Computed values

[rev-vdW-DF2 on r2SCAN+rVV10 geometries] amorphous SiCN:H dielectric whose H atomic fraction is 21% (represented by Si46N32C26H28), reaction Si-H + HCl → Si-Cl + H2 of one molecule with one Si-H bond, at one 1.49 Å bond picked for a low transition state and for a low product, with the attacked Si bonded to 1 H, 2 N and 1 C, and the leaving H to 1 Si (remark: barely checked against measurements; the glass is a bond-switching model; this glass's gap and easiest reactions may be those of defects; probably about 0.2 eV too low, to judge by coupled cluster on molecules): transition-state energy relative to the gas-phase molecule and pristine glass = 0.77 eV, energy barrier relative to the most stable pre-reaction complex at the bond = 0.95 eV
[rev-vdW-DF2 on r2SCAN+rVV10 geometries] low-density non-crystalline SiO2, reaction Si-O + H2 → Si-H + H-O of one molecule with one Si-O bond, one site chosen for a low-lying TS, d(Si–O) = 1.63 Å, ∠Si–O–Si = 125°, 4 O on the attacked Si, 2 Si on the leaving O (remark: barely checked against measurements; the glass is a bond-switching model; probably about 0.2 eV too low, to judge by coupled cluster on molecules): transition-state energy relative to the gas-phase molecule and pristine glass = 1.94 eV, energy barrier relative to the most stable pre-reaction complex at the bond = 2.06 eV
[PBE0-D3(BJ) on r2SCAN+rVV10 geometries] B- and P-doped silica glass with B:P:Si = 3:2:14 (simulated as Si28B6P4O75), reaction Si-O + HBr → Si-Br + H-O of one molecule with one Si-O bond, site selected as typical, Si–O distance 1.63 Å, first shell of 4 O for the attacked Si and 2 Si for the leaving O, Si–O–Si = 141° (remark: barely checked against measurements; the glass is a bond-switching model; probably about 0.2 eV too low, to judge by coupled cluster on molecules): transition-state energy relative to the gas-phase molecule and pristine glass = 1.80 eV, energy barrier relative to the most stable pre-reaction complex at the bond = 1.86 eV
[r2SCAN on r2SCAN+rVV10 geometries] amorphous Si42C10O64 cell representing H-free SiOC with 9 at.% C, reaction Si-C + H2S → Si-SH + H-C of one molecule with one Si-C bond, local environment of one typical 1.88 Å bond: 2 O and 2 C around the attacked Si, 4 Si around the leaving C, whose remaining bonds make 87°, 109° and 139° with that bond (remark: barely checked against measurements; the glass is a bond-switching model; probably about 0.2 eV too low, to judge by coupled cluster on molecules): transition-state energy relative to the gas-phase molecule and pristine glass = 2.18 eV, energy barrier relative to the most stable pre-reaction complex at the bond = 2.34 eV
[r2SCAN on r2SCAN+rVV10 geometries] organosilicate glass (SiCOH) with one methyl group to each Si (modelled as Si22C22O33H66), reaction Si-CH3 + H2S → Si-SH + CH4 of one molecule with one Si-CH3 bond, at one 1.85 Å bond picked for a low transition state, with the attacked Si bonded to 2 O and 2 C, and the leaving C to 3 H and 1 Si at angles of 111°, 111° and 113° to the bond (remark: barely checked against measurements; the glass is a bond-switching model; probably about 0.2 eV too low, to judge by coupled cluster on molecules): transition-state energy relative to the gas-phase molecule and pristine glass = 2.12 eV, energy barrier relative to the most stable pre-reaction complex at the bond = 2.19 eV
[rev-vdW-DF2 on r2SCAN+rVV10 geometries] amorphous silicon nitride with excess silicon and 13 at.% incorporated H (SiN:H, simulated as Si52N56H16), reaction Si-N + HCl → Si-Cl + H-N of one molecule with one Si-N bond, at one 1.73 Å bond picked as typical, with the attacked Si bonded to 1 H, 2 N and 1 Si, and the leaving N to 3 Si at angles of 108° and 127° to the bond (remark: barely checked against measurements; the glass is a bond-switching model; probably about 0.2 eV too low, to judge by coupled cluster on molecules; the highest of 2 saddles; the attacked bond doesn't fully break; a higher saddle may lie on the way): transition-state energy relative to the gas-phase molecule and pristine glass = 1.21 eV, energy barrier relative to the most stable pre-reaction complex at the bond = 1.64 eV